Simulation summary

OFR2 gives the point defect Ru_Co in L21 FeCo2Si (1 out of 16) a density of states within about 0.4 eV of the Fermi energy of 0.842 states/eV per atom, a spin polarisation of the electronic states near the Fermi level of -62.44 % and a highest spin moment of any atom of 2.874 μ_B.
r²SCAN gives a neutral C interstitial in La3N2S (P-3m1) (24-atom cell, from the pure elements) a defect formation enthalpy ΔHf of 0.84 eV.
r2SCAN+rVV10 gives a neutral Ga vacancy (7-fold site) in Ni3Ga7 (Im-3m) (40-atom cell) a density of states within about 0.4 eV of the Fermi energy of 0.294 states/eV per atom.
rVV10 gives V2SnPtSe8 (C2/m) a lowest zone-center optical phonon frequency (negative if imaginary) of -83.31 cm-1.
rVV10 predicts that a 2D sheet of TaHf2Se6 (R-3) (4-layer slab) has a work function φ of 5.07 eV.
TASK gives the point defect S_N (site 1 of 5) in Cr3Hf4C2N5 (R3m) (20% S doping) a density of states within about 0.4 eV of the Fermi energy of 0.400 states/eV per atom, a spin polarisation of the electronic states near the Fermi level of 63.80 %, a net spin magnetic moment per cell of 9.341 μ_B and a highest spin moment of any atom of 3.434 μ_B.
PBEsol+SOC gives a neutral In vacancy in InGa2Al3P6 (P3m1) (48-atom cell) (remark: doubtful) a net spin magnetic moment per cell of 1.011 μ_B.
MEAM (force field) predicts that Co2Ni3Al2 (C2/m) has a G_Hill of 64.64 GPa, a VRH Young's modulus of 173.2 GPa, a ν (Hill average) of 0.339, a speed of sound (longitudinal, polycrystalline) of 6.126 km/s, a shear sound speed (polycrystalline) of 3.020 km/s and a Debye temperature from elastic constants of 445.4 K.